AMSET (r2SCAN's bands fitted to HSE06's, with spin-orbit coupling) gives ZrSe2S (space group P21/m, No. 11) (temperature: 300, bands: hse06, carriers: electrons, doping: 19) a polar optical phonon scattering rate of electrons in the pure crystal at 300 K of 30.4 per ps and a S (AMSET, ne = 10¹⁹ cm⁻³, T = 300 K) of -253 μV/K.